Calculated properties

| Crystal | System | Theory | Remark | ¹⁷O QCC (C_Q) [MHz] | η_Q |
|---|---|---|---|---|---|
| a-InGaZnO4 | O atom (bonded to 1 Ga and 2 Zn; 3.29 Å from the defect) at interstitial H (charge -1; as a hydroxyl; nearest metals Zn at 2.4 Å, Zn at 2.4 Å, Zn at 2.4 Å, Zn at 2.9 Å and Zn at 3.0 Å) | DFT-r2SCAN | such values missed their lab check; a learned potential made the glass; metals trap two of the electrons, and in HSE06 such forms are almost never as stable as charge +1; includes a lasting rearrangement of the glass; the sign means little, as η is near 1 | 4.61 | 0.96 |